Calculated properties

## YTi2Al4 in I4/mmm
r2SCAN results
density: 3.77 g/cm³
energy above competing phases: 26 meV/atom
cohesive energy: 4.46 eV/atom
states at Fermi level: 0.61 per eV per atom

## SrCaCoN2 in C2/m, (11-1) surface
r2SCAN results
surface energy: 0.81 J/m²

## Al2 Mo1 O6 in P42/mnm
HSE06 results
theoretical least direct gap: 2.21 eV

## Ta2Pt3Se8 in Pbam
Boltzmann equation in r2SCAN results
share of the lattice thermal conductivity that is tunnelling between modes at 300 K by the Boltzmann equation in r2SCAN: 1.17 %
ratio of the best direction's lattice thermal conductivity to the worst's at 300 K by the Boltzmann equation in r2SCAN: 11.31
lattice thermal conductivity in its worst direction at 300 K by the Boltzmann equation in r2SCAN: 1.52 W/(m K)
mean width of the phonons, as a share of their frequency, at 300 K by the Boltzmann equation in r2SCAN: 0.75 %
mean lattice thermal conductivity at 300 K by the Boltzmann equation in r2SCAN: 6.93 W/(m K)